Relaxed structures from a DFT study of these cases:
- a Ge dangling bond (backed by three Ge) with B in place of the Ge near the interface of Al2O3 on Ge(001)
- a Ge dangling bond (backed by three Ge) near the interface of Al2O3 on Ge(001)

They can include metastable forms and reference structures, such as a clean host or a free molecule. Learned potentials proposed many of the starting structures, and made any amorphous part.

A periodic cell (Al52BGe95H3O90, charge -2), relaxed in r2SCAN:
241
Lattice="11.3521 0 0 0 11.3521 0 0.9681 0.4424 29.8057" pbc="T T T"
O 8.519 8.754 0.079
Ge 5.06 10.549 0.435
Ge 2.043 2.035 0.528
Ge 4.408 4.237 0.476
Ge 7.468 1.408 0.677
Ge 7.54 7.373 0.84
Ge 0.972 6.414 0.88
Ge 9.88 9.693 0.898
B 10.857 5.015 1.289
Ge 3.346 0.298 1.852
Ge 5.984 2.926 1.906
Ge 0.226 3.229 1.862
Ge 3.079 5.743 1.948
Ge 9.088 5.709 1.95
Ge 5.888 8.774 1.973
Ge 0.247 8.436 2.078
Ge 8.794 0.083 2.186
Ge 1.77 10.102 3.197
Ge 10.325 1.617 3.33
Ge 7.438 4.418 3.276
Ge 4.489 7.251 3.311
Ge 4.648 1.567 3.475
Ge 1.787 4.296 3.479
Ge 7.352 10.019 3.542
Ge 10.186 7.19 3.607
Ge 0.387 0.16 4.725
Ge 6.001 5.852 4.714
Ge 3.099 8.675 4.743
Ge 8.824 2.976 4.751
Ge 5.997 0.137 4.901
Ge 3.21 2.932 4.888
Ge 0.349 5.755 4.854
Ge 8.785 8.653 4.944
Ge 4.617 4.428 6.214
Ge 10.241 4.364 6.229
Ge 1.727 7.246 6.235
Ge 4.532 10.051 6.225
Ge 10.282 10.117 6.212
Ge 1.76 1.521 6.268
Ge 7.445 1.574 6.256
Ge 7.364 7.206 6.283
Ge 3.168 5.822 7.631
Ge 0.296 8.656 7.642
Ge 8.865 0.154 7.662
Ge 0.301 2.954 7.652
Ge 6.003 2.996 7.652
Ge 8.829 5.788 7.656
Ge 5.949 8.652 7.664
Ge 3.156 11.452 7.684
Ge 4.582 1.555 9.081
Ge 10.258 1.561 9.107
Ge 1.732 4.399 9.061
Ge 7.427 4.382 9.086
Ge 4.549 7.235 9.082
Ge 10.23 7.231 9.089
Ge 1.712 10.054 9.075
Ge 7.406 10.078 9.067
Ge 6.02 0.16 10.517
Ge 3.104 2.934 10.486
Ge 8.821 2.962 10.519
Ge 6.005 5.827 10.453
Ge 11.665 5.811 10.509
Ge 3.107 8.634 10.483
Ge 8.797 8.646 10.506
Ge 11.688 11.495 10.492
Ge 4.57 4.393 11.803
Ge 10.263 4.348 11.934
Ge 7.363 7.221 11.942
Ge 4.519 10.078 11.854
Ge 10.235 10.116 11.873
Ge 1.701 1.529 11.996
Ge 7.444 1.563 12.001
Ge 1.704 7.267 11.961
Ge 3.181 5.772 13.245
Ge 5.94 3.044 13.299
Ge 8.828 5.777 13.307
Ge 5.869 8.663 13.286
Ge 11.628 8.767 13.346
Ge 11.554 2.859 13.448
Ge 3.143 11.427 13.377
Ge 8.953 11.512 13.411
Ge 1.802 4.311 14.635
Ge 7.346 10.089 14.594
Ge 4.648 1.493 14.716
Ge 4.474 7.208 14.749
Ge 10.189 7.305 14.675
Ge 7.463 4.32 14.776
Ge 1.652 10.154 14.917
Ge 10.127 1.627 15.155
Ge 11.751 5.871 15.825
Ge 6.439 0.489 15.975
Ge 6.258 6.054 15.981
Ge 8.551 8.576 16.02
Ge 3.104 2.79 16.101
Ge 2.768 8.348 16.152
Ge 7.94 2.459 16.376
Ge 0.567 0.427 16.571
O 7.455 7.243 16.681
O 1.468 7.051 16.839
H 11.027 5.173 16.992
O 1.769 1.907 17.103
H 5.905 11.474 17.347
O 6.377 3.138 17.388
O 9.091 9.493 17.383
O 3.563 9.103 17.485
O 3.579 3.549 17.65
O 5.767 5.848 17.719
O 8.702 2.314 18.079
O 11.714 10.988 18.098
O 6.464 9.153 18.207
Al 5.243 4.222 18.396
Al 6.591 7.345 18.538
Al 1.839 3.139 18.574
Al 0.977 6.749 18.59
Al 4.77 9.17 18.696
O 1.676 5.081 18.822
Al 7.043 2.412 18.986
O 11.406 3.049 18.996
Al 8.337 9.367 18.988
O 5.765 1.284 19.236
O 1.257 8.309 19.218
O 10.736 6.196 19.337
O 8.128 7.571 19.392
Al 11.692 9.771 19.394
Al 9.858 2.212 19.548
O 5.051 7.673 19.586
O 6.603 3.956 19.738
O 4.359 4.77 19.833
O 10.052 9.158 19.839
O 4.445 10.391 19.936
Al 11.194 4.57 20.041
O 7.697 10.653 20.051
O 2.487 3.004 20.233
Al 6.014 11.292 20.222
Al 2.702 4.921 20.341
Al 9.774 7.429 20.33
O 8.094 1.886 20.365
O 10.251 0.69 20.569
O 9.761 3.732 20.696
O 1.349 10.693 20.709
Al 5.616 4.423 21.143
O 2.951 6.568 21.099
Al 3.088 10.474 21.103
O 1.052 4.961 21.293
Al 4.519 7.498 21.281
Al 8.526 11.662 21.366
Al 8.398 3.115 21.625
Al 11.609 0.439 21.668
O 5.643 6.122 21.708
O 11.157 7.375 21.723
O 8.765 6.972 21.818
Al 2.713 2.391 21.884
Al 1.387 6.611 21.934
O 3.443 0.654 22.024
O 3.499 8.99 22.021
O 6.264 11.53 21.996
O 4.56 3.298 22.078
O 6.236 8.51 22.11
O 0.957 1.896 22.331
O 7.251 4.216 22.345
Al 7.063 6.975 22.288
O 8.803 1.665 22.593
O 8.494 10.33 22.684
Al 4.905 0.605 23.07
Al 10.025 7.103 23.061
Al 6.753 9.859 23.124
O 11.268 10.889 23.171
O 2.562 3.256 23.505
O 1.701 6.702 23.598
Al 4.283 3.459 23.832
Al 3.838 9.07 23.785
O 5.101 10.376 23.859
O 7.386 6.441 23.956
Al 9.754 10.249 23.987
Al 0.886 2.694 24.07
Al 7.092 4.589 24.108
O 10.367 5.78 24.226
O 9.996 8.455 24.179
O 4.811 1.824 24.327
Al 8.848 1.833 24.31
O 10.28 2.893 24.43
O 4.421 7.587 24.38
O 5.285 4.779 24.538
O 7.356 2.768 24.57
Al 1.039 10.916 24.589
Al 12.113 5.925 24.738
O 2.575 10.01 24.672
O 7.124 9.109 24.837
O 9.01 11.559 25.003
O 1.314 1.237 25.067
O 0.851 4.241 25.194
Al 9.918 4.4 25.396
Al 7.623 7.458 25.389
Al 4.865 6.347 25.465
O 11.196 10.071 25.596
O 8.14 4.718 25.673
Al 10.695 8.264 25.954
Al 5.162 1.462 26.075
O 11.985 6.985 26.145
O 6.567 11.724 26.176
Al 7.294 3.243 26.335
Al 6.404 9.967 26.277
O 9.028 7.644 26.416
Al 3.228 10.136 26.412
O 3.708 0.58 26.486
O 6.316 6.875 26.477
O 2.739 3.111 26.669
O 3.715 5.893 26.729
Al 8.378 11.667 26.749
Al 2.115 1.452 26.801
O 5.659 2.967 26.821
O 8.508 2.139 26.884
O 4.858 9.573 26.914
Al 12.216 3.843 26.981
O 10.414 4.054 27.05
O 2.704 8.503 27.024
O 1.676 10.98 27.247
Al 2.067 6.834 27.321
O 7.901 9.956 27.323
O 11.906 2.165 27.487
Al 11.253 10.573 27.472
Al 3.4 4.377 27.636
O 9.964 11.737 27.591
O 10.698 8.907 27.664
Al 10.117 2.277 27.776
O 1.71 5.093 27.883
Al 8.967 8.674 27.974
Al 6.379 6.827 28.296
Al 3.776 8.56 28.52
O 6.294 5.191 28.891
O 7.971 7.481 28.898
H 5.572 10.457 28.907
O 2.581 1.399 28.994
O 2.433 7.301 29.037
Al 2.119 11.074 29.028
O 5.176 7.74 29.064
O 3.973 3.816 29.314
O 11.757 10.801 29.322
O 9.58 2.604 29.423
O 3.274 9.938 29.465
O 7.335 0.728 29.617

A periodic cell (Al52BGe95H3O90, charge -1, net moment 1 μB), relaxed in r2SCAN:
241
Lattice="11.3521 0 0 0 11.3521 0 0.9681 0.4424 29.8057" pbc="T T T"
O 8.517 8.744 0.085
Ge 5.033 10.541 0.433
Ge 2.009 2.005 0.534
Ge 4.396 4.236 0.49
Ge 7.464 1.407 0.684
Ge 7.532 7.37 0.827
Ge 0.968 6.414 0.88
Ge 9.877 9.693 0.892
B 10.835 5.006 1.216
Ge 3.346 0.321 1.877
Ge 5.986 2.935 1.914
Ge 0.239 3.229 1.861
Ge 9.075 5.733 1.944
Ge 3.076 5.752 1.952
Ge 5.891 8.768 1.98
Ge 0.25 8.445 2.07
Ge 8.796 0.083 2.187
Ge 1.763 10.111 3.2
Ge 10.327 1.619 3.329
Ge 7.439 4.428 3.283
Ge 4.489 7.25 3.318
Ge 4.652 1.585 3.489
Ge 1.797 4.297 3.478
Ge 7.362 10.013 3.54
Ge 10.185 7.203 3.6
Ge 0.384 0.166 4.731
Ge 6.001 5.856 4.721
Ge 3.103 8.684 4.748
Ge 8.826 2.982 4.756
Ge 6 0.133 4.902
Ge 3.206 2.942 4.906
Ge 0.344 5.753 4.851
Ge 8.792 8.648 4.955
Ge 4.62 4.434 6.224
Ge 10.242 4.367 6.235
Ge 1.72 7.246 6.227
Ge 4.535 10.054 6.232
Ge 10.282 10.121 6.217
Ge 1.758 1.523 6.272
Ge 7.444 1.573 6.255
Ge 7.365 7.206 6.288
Ge 3.17 5.835 7.636
Ge 0.3 8.661 7.648
Ge 8.867 0.16 7.67
Ge 0.302 2.957 7.654
Ge 6.009 2.998 7.659
Ge 8.83 5.788 7.658
Ge 5.953 8.654 7.667
Ge 3.158 11.457 7.685
Ge 4.583 1.555 9.082
Ge 10.26 1.568 9.11
Ge 1.732 4.4 9.061
Ge 7.435 4.383 9.09
Ge 4.553 7.244 9.086
Ge 10.228 7.231 9.089
Ge 1.72 10.057 9.075
Ge 7.407 10.078 9.07
Ge 6.027 0.167 10.522
Ge 3.111 2.94 10.494
Ge 8.827 2.967 10.526
Ge 6.007 5.827 10.451
Ge 11.672 5.818 10.514
Ge 3.114 8.642 10.488
Ge 8.801 8.65 10.513
Ge 11.69 11.494 10.488
Ge 4.577 4.398 11.807
Ge 10.272 4.354 11.936
Ge 7.365 7.217 11.942
Ge 4.527 10.084 11.857
Ge 10.243 10.117 11.872
Ge 1.703 1.526 11.991
Ge 7.452 1.567 12.003
Ge 1.712 7.273 11.961
Ge 3.189 5.78 13.244
Ge 5.947 3.046 13.298
Ge 8.841 5.783 13.314
Ge 5.882 8.672 13.291
Ge 11.634 8.768 13.343
Ge 11.568 2.868 13.448
Ge 3.154 11.436 13.382
Ge 8.964 11.517 13.406
Ge 1.815 4.317 14.633
Ge 7.365 10.096 14.593
Ge 4.659 1.5 14.72
Ge 4.481 7.214 14.746
Ge 10.2 7.312 14.68
Ge 7.46 4.331 14.77
Ge 1.649 10.161 14.91
Ge 10.132 1.633 15.144
Ge 11.773 5.884 15.823
Ge 6.46 0.501 15.971
Ge 6.264 6.064 15.985
Ge 8.561 8.582 16.026
Ge 3.113 2.796 16.102
Ge 2.779 8.364 16.15
Ge 7.937 2.482 16.374
Ge 0.571 0.441 16.565
O 7.467 7.246 16.674
O 1.497 7.061 16.828
H 11.05 5.189 16.991
O 1.771 1.915 17.091
O 6.378 3.144 17.378
O 9.095 9.505 17.383
H 5.958 11.519 17.363
O 3.577 9.127 17.471
O 3.585 3.552 17.648
O 5.774 5.853 17.717
O 8.702 2.322 18.064
O 11.712 10.998 18.085
O 6.467 9.154 18.201
Al 5.246 4.228 18.397
Al 6.591 7.35 18.547
Al 1.837 3.146 18.574
Al 0.988 6.756 18.589
Al 4.774 9.177 18.695
O 1.684 5.086 18.812
Al 7.043 2.41 18.981
O 11.405 3.056 18.987
Al 8.342 9.37 18.99
O 5.771 1.273 19.218
O 1.264 8.323 19.196
O 10.745 6.204 19.331
O 8.133 7.574 19.39
Al 11.693 9.78 19.387
Al 9.859 2.214 19.544
O 5.049 7.677 19.582
O 6.598 3.951 19.733
O 4.359 4.775 19.83
O 10.057 9.161 19.836
O 4.445 10.393 19.936
Al 11.19 4.575 20.039
O 7.696 10.652 20.051
O 2.487 3.005 20.228
Al 6.012 11.293 20.224
Al 2.703 4.923 20.339
Al 9.779 7.432 20.331
O 8.098 1.886 20.354
O 10.252 0.69 20.561
O 9.758 3.735 20.689
O 1.349 10.696 20.701
Al 5.614 4.421 21.143
O 2.948 6.571 21.093
Al 3.086 10.474 21.102
O 1.053 4.96 21.286
Al 4.519 7.498 21.278
Al 8.529 11.66 21.362
Al 8.397 3.114 21.619
Al 11.607 0.437 21.664
O 5.643 6.122 21.702
O 11.157 7.372 21.723
O 8.765 6.97 21.816
Al 2.708 2.39 21.882
Al 1.387 6.606 21.937
O 3.438 0.653 22.023
O 3.497 8.988 22.018
O 6.258 11.53 21.996
O 4.553 3.299 22.074
O 6.232 8.508 22.11
O 0.952 1.896 22.328
O 7.246 4.209 22.341
Al 7.062 6.974 22.287
O 8.802 1.664 22.584
O 8.49 10.328 22.681
Al 4.899 0.602 23.071
Al 10.024 7.095 23.061
Al 6.75 9.858 23.124
O 11.265 10.883 23.165
O 2.557 3.253 23.505
O 1.702 6.691 23.6
Al 4.278 3.457 23.829
Al 3.836 9.064 23.782
O 5.096 10.372 23.861
O 7.382 6.434 23.954
Al 9.75 10.243 23.983
Al 0.88 2.69 24.067
Al 7.088 4.583 24.106
O 10.367 5.774 24.229
O 9.994 8.449 24.178
O 4.805 1.823 24.327
Al 8.845 1.828 24.302
O 10.276 2.888 24.43
O 4.415 7.585 24.391
O 5.281 4.774 24.539
O 7.352 2.76 24.569
Al 1.035 10.906 24.582
Al 12.112 5.915 24.74
O 2.57 9.999 24.67
O 7.117 9.104 24.838
O 9.005 11.556 24.999
O 1.309 1.229 25.062
O 0.851 4.231 25.2
Al 9.913 4.394 25.399
Al 7.615 7.451 25.386
Al 4.859 6.337 25.468
O 11.193 10.064 25.592
O 8.134 4.711 25.674
Al 10.693 8.253 25.95
Al 5.153 1.457 26.074
O 11.985 6.974 26.15
O 6.558 11.717 26.177
Al 7.286 3.235 26.333
Al 6.394 9.96 26.277
O 9.023 7.635 26.412
Al 3.223 10.124 26.407
O 3.702 0.569 26.482
O 6.311 6.87 26.481
O 2.739 3.097 26.681
O 3.719 5.879 26.744
Al 8.37 11.662 26.741
Al 2.106 1.439 26.784
O 5.649 2.962 26.826
O 8.496 2.133 26.894
O 4.853 9.568 26.935
Al 12.214 3.834 26.986
O 2.703 8.493 27.03
O 10.411 4.043 27.053
O 1.671 10.967 27.243
Al 2.069 6.821 27.326
O 7.891 9.95 27.325
O 11.904 2.152 27.49
Al 11.243 10.566 27.46
Al 3.401 4.36 27.649
O 9.955 11.729 27.588
O 10.689 8.9 27.661
Al 10.111 2.267 27.774
O 1.712 5.08 27.895
Al 8.959 8.663 27.959
Al 6.366 6.82 28.295
Al 3.783 8.559 28.52
O 6.256 5.182 28.889
O 7.968 7.467 28.897
H 5.545 10.471 28.898
O 2.579 1.375 29.005
O 2.441 7.291 29.043
Al 2.11 11.053 29.018
O 5.182 7.746 29.083
O 11.747 10.793 29.316
O 9.579 2.592 29.428
O 3.948 3.787 29.362
O 3.266 9.926 29.482
O 7.317 0.723 29.652

A periodic cell (Al52BGe95H3O90), relaxed in r2SCAN:
241
Lattice="11.3521 0 0 0 11.3521 0 0.9681 0.4424 29.8057" pbc="T T T"
O 8.527 8.763 0.088
Ge 5.044 10.537 0.424
Ge 2.053 2.009 0.543
Ge 4.424 4.228 0.483
Ge 7.486 1.402 0.68
Ge 7.549 7.398 0.811
Ge 1.04 6.458 0.864
Ge 9.896 9.699 0.882
B 10.877 5.011 1.243
Ge 3.361 0.315 1.89
Ge 6.002 2.925 1.91
Ge 0.275 3.196 1.877
Ge 9.055 5.739 1.93
Ge 3.119 5.756 1.944
Ge 5.904 8.766 1.992
Ge 0.274 8.457 2.067
Ge 8.817 0.079 2.189
Ge 1.776 10.117 3.209
Ge 10.332 1.612 3.345
Ge 7.442 4.415 3.284
Ge 4.509 7.251 3.329
Ge 4.661 1.589 3.489
Ge 1.815 4.343 3.489
Ge 7.384 10.006 3.537
Ge 10.235 7.193 3.601
Ge 0.39 0.159 4.742
Ge 6.01 5.845 4.728
Ge 8.834 2.98 4.763
Ge 3.119 8.687 4.753
Ge 6.011 0.127 4.897
Ge 3.193 2.933 4.906
Ge 0.363 5.758 4.895
Ge 8.8 8.615 4.951
Ge 4.615 4.428 6.221
Ge 10.245 4.359 6.249
Ge 1.741 7.258 6.247
Ge 4.548 10.054 6.236
Ge 10.289 10.101 6.213
Ge 1.756 1.515 6.282
Ge 7.449 1.567 6.255
Ge 7.37 7.191 6.296
Ge 3.181 5.832 7.645
Ge 8.87 0.145 7.665
Ge 0.306 2.95 7.666
Ge 6.008 2.989 7.655
Ge 8.835 5.781 7.67
Ge 0.307 8.66 7.659
Ge 5.961 8.65 7.67
Ge 3.168 11.453 7.688
Ge 4.588 1.551 9.087
Ge 10.262 1.554 9.111
Ge 1.738 4.396 9.065
Ge 7.433 4.374 9.091
Ge 4.563 7.24 9.091
Ge 10.234 7.227 9.094
Ge 1.727 10.057 9.08
Ge 7.412 10.073 9.074
Ge 6.032 0.161 10.525
Ge 3.116 2.936 10.496
Ge 8.826 2.956 10.523
Ge 6.012 5.821 10.455
Ge 11.676 5.813 10.516
Ge 3.12 8.638 10.489
Ge 8.806 8.646 10.516
Ge 0.343 11.489 10.492
Ge 4.58 4.393 11.809
Ge 10.273 4.346 11.932
Ge 7.368 7.213 11.944
Ge 4.53 10.079 11.858
Ge 10.245 10.113 11.874
Ge 1.706 1.523 11.992
Ge 7.453 1.561 12.007
Ge 1.715 7.268 11.96
Ge 3.19 5.776 13.243
Ge 5.946 3.039 13.3
Ge 8.844 5.777 13.312
Ge 5.884 8.668 13.292
Ge 11.635 8.763 13.341
Ge 11.569 2.864 13.445
Ge 3.156 11.43 13.381
Ge 8.967 11.514 13.407
Ge 1.815 4.313 14.628
Ge 7.369 10.091 14.591
Ge 4.658 1.492 14.721
Ge 4.479 7.212 14.744
Ge 10.203 7.306 14.678
Ge 7.458 4.329 14.766
Ge 1.646 10.157 14.907
Ge 10.129 1.636 15.142
Ge 11.774 5.878 15.821
Ge 6.46 0.492 15.971
Ge 6.263 6.063 15.98
Ge 8.562 8.576 16.024
Ge 3.111 2.791 16.099
Ge 2.774 8.36 16.146
Ge 7.922 2.484 16.373
Ge 0.566 0.442 16.56
O 7.468 7.241 16.668
O 1.495 7.058 16.822
H 11.047 5.182 16.986
O 1.766 1.913 17.082
O 6.368 3.141 17.37
O 9.093 9.503 17.378
H 5.959 11.511 17.365
O 3.574 9.128 17.461
O 3.578 3.552 17.641
O 5.77 5.852 17.71
O 8.693 2.324 18.055
O 11.706 10.997 18.076
O 6.462 9.152 18.191
Al 5.237 4.229 18.391
Al 6.586 7.348 18.543
Al 1.83 3.146 18.567
Al 0.982 6.756 18.585
Al 4.769 9.176 18.687
O 1.676 5.086 18.806
Al 7.033 2.409 18.976
O 11.397 3.056 18.977
Al 8.335 9.37 18.985
O 5.761 1.273 19.212
O 1.259 8.325 19.188
O 10.739 6.206 19.326
O 8.126 7.574 19.387
Al 11.685 9.779 19.379
Al 9.853 2.217 19.533
O 5.044 7.676 19.574
O 6.59 3.95 19.727
O 4.351 4.776 19.823
O 10.049 9.163 19.832
O 4.437 10.391 19.928
Al 11.183 4.576 20.03
O 7.686 10.652 20.046
O 2.478 3.005 20.221
Al 6.002 11.292 20.219
O 8.09 1.884 20.345
Al 2.695 4.922 20.332
Al 9.771 7.433 20.326
O 10.245 0.691 20.549
O 9.749 3.736 20.679
O 1.34 10.696 20.694
Al 5.604 4.421 21.135
O 2.94 6.571 21.087
Al 3.077 10.473 21.091
O 1.044 4.96 21.281
Al 4.51 7.496 21.266
Al 8.527 11.66 21.347
Al 8.387 3.116 21.606
Al 11.599 0.439 21.651
O 5.634 6.121 21.698
O 11.15 7.373 21.719
O 8.756 6.972 21.814
Al 2.698 2.39 21.873
Al 1.38 6.607 21.93
O 3.425 0.652 22.02
O 3.49 8.988 22.011
O 6.24 11.522 21.994
O 4.542 3.3 22.066
O 6.218 8.508 22.11
O 0.94 1.897 22.32
O 7.237 4.204 22.34
Al 7.053 6.974 22.281
O 8.796 1.666 22.573
O 8.477 10.332 22.674
Al 4.883 0.601 23.068
Al 10.018 7.098 23.055
Al 6.736 9.865 23.112
O 11.249 10.885 23.154
O 2.546 3.255 23.498
O 1.697 6.695 23.595
Al 4.268 3.461 23.816
Al 3.828 9.063 23.769
O 5.086 10.375 23.871
O 7.37 6.433 23.951
Al 9.735 10.246 23.969
Al 0.867 2.694 24.051
Al 7.082 4.58 24.103
O 10.36 5.779 24.23
O 9.987 8.454 24.174
O 4.797 1.828 24.321
Al 8.84 1.829 24.286
O 10.269 2.89 24.43
O 4.405 7.595 24.405
O 5.272 4.772 24.537
O 7.348 2.756 24.577
Al 1.025 10.905 24.559
Al 12.106 5.916 24.731
O 2.562 10.005 24.658
O 7.107 9.109 24.836
O 1.298 1.228 25.044
O 9 11.561 24.997
O 0.845 4.234 25.2
Al 9.907 4.397 25.398
Al 7.607 7.455 25.375
Al 4.855 6.334 25.46
O 11.197 10.064 25.59
O 8.128 4.711 25.675
Al 10.693 8.254 25.937
Al 5.148 1.468 26.064
O 11.984 6.971 26.148
O 6.548 11.722 26.179
Al 7.281 3.237 26.337
Al 6.382 9.966 26.269
O 9.017 7.636 26.402
Al 3.214 10.134 26.387
O 3.696 0.577 26.473
O 6.306 6.874 26.48
Al 2.091 1.441 26.74
O 2.731 3.099 26.679
O 3.712 5.878 26.742
Al 8.364 11.668 26.736
O 5.638 2.971 26.829
O 8.48 2.135 26.924
Al 12.212 3.835 26.983
O 2.706 8.499 27.011
O 4.845 9.581 26.963
O 10.408 4.043 27.056
O 1.672 10.977 27.238
Al 2.076 6.825 27.307
O 7.879 9.954 27.324
Al 11.243 10.567 27.445
O 11.905 2.15 27.481
Al 3.403 4.355 27.642
O 9.953 11.728 27.585
O 10.684 8.9 27.655
Al 10.111 2.265 27.768
O 1.708 5.078 27.915
Al 8.953 8.667 27.929
Al 6.374 6.821 28.288
Al 3.822 8.592 28.472
O 6.282 5.183 28.889
O 7.982 7.472 28.899
H 5.558 10.473 28.887
O 2.567 1.386 29.044
O 2.447 7.31 29.021
Al 2.118 11.06 29.007
O 5.187 7.742 29.08
O 11.757 10.791 29.306
O 9.611 2.592 29.439
O 3.959 3.792 29.367
O 3.275 9.93 29.469
O 7.331 0.718 29.661
